Q: What does r2SCAN+rVV10+SOC give for Ag2CuIn4 (C2/m) (remark: doubtful: it includes the strain energy of another functional's geometry)?
A: The formation energy per atom is -0.03 eV/atom.

Task: estimate the PBEsol result for a Ge-for-Ga substitution (Ge_Ga) in cubic HfFeCoGa (F4̄3m, #216) (site fraction 1/8).
Answer: density of states within about 0.4 eV of the Fermi energy 0.547 states/eV per atom

Task: estimate the SevenNet-0 (machine-learned potential) result for tetragonal MnFe₂PdNi₂ (P4/mmm, #123).
Answer: incompressibility 132 GPa

Task: estimate the r²SCAN result for orthorhombic ScIrAl₂ (Cmcm, #63).
Answer: length of lattice vector a 4.109 Å, b lattice parameter 9.556 Å, length of lattice vector c 7.019 Å, calculated density 7.016 g/cm^3, ⟨dNN⟩ 2.561 Å and minimum interatomic distance 2.514 Å